First-principles data

crystal  space group  method  result
Aurivillius-phase SrBi2Ta2O9  Cmc21  HSE06 with spin-orbit coupling  CBM spin splitting (HSE06) 6 meV; αR (CBM, HSE06) 0.27 eV Å; HSE06 single-axis weight of the spin polarisation at the bottom of the conduction band 100 %; overall single-axis fraction of the CBM spin texture (HSE06) 100 %
trigonal Ba3H4I2  P3m1, No. 156  HSE06 with spin-orbit coupling  CBM spin splitting (HSE06) 6 meV; energy gap Eg from the HSE06 hybrid functional with spin–orbit interaction 3.14 eV; VB-edge spin splitting Δv from HSE06 0.000 meV; αR (VBM, HSE06) 0.00 eV Å; HSE06 lowest direct band gap minus fundamental band gap, both including spin–orbit coupling 0.04 eV; valley splitting energy at the top of the valence band with the HSE06 hybrid functional 0.000 meV
Na2PtSe2  Cmc21  HSE06 with spin-orbit coupling  CBM spin splitting (HSE06) 8 meV; energy gap Eg from the HSE06 hybrid functional with spin–orbit interaction 1.83 eV; proportion of spin along one axis at the top of the valence band (HSE06 functional) 62 %; VB-edge spin splitting Δv from HSE06 5 meV; linear-in-k spin-splitting parameter of the valence band edge from HSE06 0.11 eV Å; HSE06 lowest direct band gap minus fundamental band gap, both including spin–orbit coupling 0.50 eV